We ran an optimally tuned hybrid (PBE-based, with a spin-orbit correction) on Cd2PbSiP4 in I-4 and found that its calculated excess of the least direct gap over the band gap, by the optimally tuned hybrid is 0.00 eV. When FeSn₄ in P4/mmm is calculated with DFT (r2SCAN), the shear modulus is 37 GPa and the Young's modulus is 91 GPa. When ordered MgTe₀.₇₅Se₀.₂₅ in Pmm2 (temperature: 300) is calculated with r2SCAN+rVV10, the lattice thermal conductivity in its best direction at 300 K by the Boltzmann equation in r2SCAN is 10.98 W/(m K), the mean lattice thermal conductivity with one isotope of each element at 300 K by the Boltzmann equation in r2SCAN is 10.41 W/(m K), the share of the heat-carrying phonons' scattering that is by four-phonon collisions at 300 K by the Boltzmann equation in r2SCAN is 15.0 %, the free path beyond which half of the heat is carried at 300 K by the Boltzmann equation in r2SCAN is 110.9 nm, the lattice thermal conductivity along a at 300 K by the Boltzmann equation in r2SCAN is 10.98 W/(m K) and the lattice thermal conductivity along b at 300 K by the Boltzmann equation in r2SCAN is 9.38 W/(m K). When CuAlTe2 in I-42d (temperature: 300, mass of: Cu, mass: 6.9) is calculated with Boltzmann equation in r2SCAN, with Cu's mass set to 6.9, the share of the lattice thermal conductivity that is tunnelling between modes at 300 K by the Boltzmann equation in r2SCAN, with one element's mass changed is 0.58 %, the share of the heat-carrying phonons' scattering that is by four-phonon collisions at 300 K by the Boltzmann equation in r2SCAN, with one element's mass changed is 17.7 %, the free path beyond which half of the heat is carried at 300 K by the Boltzmann equation in r2SCAN, with one element's mass changed is 333.7 nm, the lattice thermal conductivity along a at 300 K by the Boltzmann equation in r2SCAN, with one element's mass changed is 28.69 W/(m K), the lattice thermal conductivity along b at 300 K by the Boltzmann equation in r2SCAN, with one element's mass changed is 28.69 W/(m K) and the lattice thermal conductivity along c at 300 K by the Boltzmann equation in r2SCAN, with one element's mass changed is 28.34 W/(m K). We ran r2SCANh on InI₂ in Pnna and found that its energy of formation is -0.7 eV/atom. We ran DFT (r2SCAN) on fcc Rh and found that its energy of formation is 0.0 eV/atom. When Ca₃Ga₃SbSi₂O₁₄ in P321 is calculated with r2SCANh (remark: without LO-TO splitting), the top optical phonon is 1009 cm-1. When ZnMnGa₄Se₈ in P4̄ (temperature: 300) is calculated with DFT-PBEsol, the share of the heat-carrying phonons' scattering that is by four-phonon collisions at 300 K by the Boltzmann equation in PBEsol is 10.0 % and the free path beyond which half of the heat is carried at 300 K by the Boltzmann equation in PBEsol is 83.3 nm.